First-principles data

HSE06 (relaxed in HSE06) run on interstitial H in amorphous In2O3 (in cells of 150 atoms), simulation cell of 150 atoms, sample ID 5 (remark: a learned potential made the glass; the activation energy is too high, to judge by measurements on In-Ga-Zn oxides) finished: Em (long-range, from the deepest site), q = +1 = 1.27 eV